one Zn atom filling a single Ni vacancy 1.6 Å beneath the Ni/Si-terminated (010) facet of NiSi, cell edges b₀ < a₀ < c₀ / BEEF-vdW on rescaled rev-vdW-DF2 geometries (remark: the same calculation in rev-vdW-DF2 missed its lab check on pure metals; metastable, as a structure with a displaced host atom lies lower) / E_sub (Zn from Zn(s), Ni to FM Ni(s)): 1.83 eV / segregation energy ΔE_seg referenced to a like site 5.0 Å beneath the surface (negative values favour this site): -0.23 eV
Ru in place of one Mo atom 1.5 Å below the Si-terminated Mo3Si(110) surface / RPBE on rescaled rev-vdW-DF2 geometries (remark: the same calculation in rev-vdW-DF2 missed its lab check on pure metals) / E_f(Ru_Mo) with respect to solid Ru and Mo: 0.29 eV / segregation energy ΔE_seg referenced to a like site 4.1 Å beneath the surface (negative values favour this site): -0.14 eV
single titanium solute atom on a substitutional site 2.2 Å below the (110) surface of niobium / rev-vdW-DF2 (remark: this method missed its lab check on pure metals) / E_f(Ti_Nb) with respect to solid Ti and Nb: 0.03 eV / segregation energy ΔE_seg referenced to a like site 4.6 Å beneath the surface (negative values favour this site): -0.03 eV
substitutional germanium impurity on a host site 4.5 Å below the stepped (211) face of rhodium / rev-vdW-DF2 (remark: this method missed its lab check on pure metals) / E_f(Ge_Rh) with respect to solid Ge and Rh: -0.53 eV
substitutional indium impurity on a host site 2.3 Å below the stepped (10-15) face of ruthenium / rev-vdW-DF2 (remark: this method missed its lab check on pure metals) / substitutional incorporation energy (In source: gaseous InH3 minus 3/2 H2, Ru sink: crystalline Ru): -1.14 eV / segregation energy ΔE_seg referenced to a like site 3.9 Å beneath the surface (negative values favour this site): 0.00 eV
substitutional Br at the Ti site 4.0 Å below the Al-terminated Al3Ti(110) surface, Br moves off-site on relaxation / RPBE on rescaled rev-vdW-DF2 geometries (remark: the same calculation in rev-vdW-DF2 missed its lab check on pure metals; a host atom moved far off its site) / formation energy of substitutional Br on the Ti site relative to HBr(g) − 1/2 H2(g) and Ti(s): 3.57 eV
single phosphorus solute atom on a substitutional site 3.7 Å below the (110) surface of copper / BEEF-vdW on rescaled rev-vdW-DF2 geometries (remark: the same calculation in rev-vdW-DF2 missed its lab check on pure metals) / substitutional incorporation energy (P source: gaseous PH3 minus 3/2 H2, Cu sink: crystalline Cu): 0.09 eV
Si-terminated (021) surface of C49-TiSi2 containing one B-on-Ti point defect at a depth of 4.5 Å, axes a < c < b, B relaxes off the site / rev-vdW-DF2 (remark: this method missed its lab check on pure metals; the real surface would probably be partly covered by its own adatoms; a host atom moved far off its site) / substitutional incorporation energy (B source: gaseous BH3 minus 3/2 H2, Ti sink: crystalline Ti): 3.03 eV